{"formula": "α-MgPd3", "sg": "I4/mmm", "xc": "r²SCAN", "incompressibility [GPa]": 144}
{"formula": "Sc5Si4", "sg": "P41212", "xc": "r²SCAN", "magnetic moment [μB per atom]": 0.0}